Compound	Symmetry	experimental value	Functional	Result
intermetallic Y4MgIn3	I4/mmm, #139	-	r2SCAN meta-GGA	average Bader charge of Y 1.33 e; average Bader charge of Mg 0.07 e; average Bader charge of In -1.80 e
strontium zinc vanadium oxide SrZnV2O7	P2_1/c, #14	-	r2SCAN meta-GGA	average Bader charge of Sr 1.69 e; average Bader charge of Zn 1.43 e; average Bader charge of V 2.27 e; average Bader charge of O -1.09 e
potassium yttrium plutonium oxide K2YPuO6	Fm-3m, #225	-	r2SCAN meta-GGA	Pu spin moment magnitude (with SOC) 1.07 μ_B
strontium metaphosphate (SrP2O6)	P2_1/c, #14	SrP2O6 (phase not stated): formation enthalpy = -587.5 kcal/mol (derived from vapour pressure data, Knudsen effusion)	r2SCAN meta-GGA	heat of formation -2.74 eV per atom